{"compound": "uncovered Ta(110) surface", "system": "reaction NH3 → NH2* + H* (dissociative adsorption), surface supercell of 1.23 nm²", "method": "transition-state theory on rev-vdW-DF2//r²SCAN+rVV10", "remark": "r2SCAN+rVV10 missed its lab check on barriers", "lg(k/s⁻¹), adsorbed state → TS, at 100 °C": 5.8, "lg(k/s⁻¹), adsorbed state → TS, at 200 °C": 7.1, "lg(k/s⁻¹), adsorbed state → TS, at 300 °C": 8.0, "lg(k/s⁻¹), adsorbed state → TS, at 400 °C": 8.6}
{"compound": "α-cristobalite SiO2(101) surface with a single-silanol density of 4.9 nm⁻²", "system": "reaction O-Mn(iPr-amd)* + H2O + H2O → O-Mn(OH)* + HiPr-amd + H2O (co-reactant's ligand exchange; following O-H* + Mn(iPr-amd)2 → O-Mn(iPr-amd)* + HiPr-amd; the grafted Mn is bonded to one O and one OH of the surface; iPr-amd = N,N'-diisopropylacetamidinato), surface supercell of 1.63 nm²", "method": "transition-state theory on r²SCAN+rVV10", "remark": "this method missed its lab check on barriers; a barrierless path may exist; a lower path may exist; the products lie above the transition state", "lg(k/s⁻¹), adsorbed state → TS, at 100 °C": 6.6, "lg(k/s⁻¹), adsorbed state → TS, at 200 °C": 7.6, "lg(k/s⁻¹), adsorbed state → TS, at 300 °C": 8.3, "lg(k/s⁻¹), adsorbed state → TS, at 400 °C": 8.8}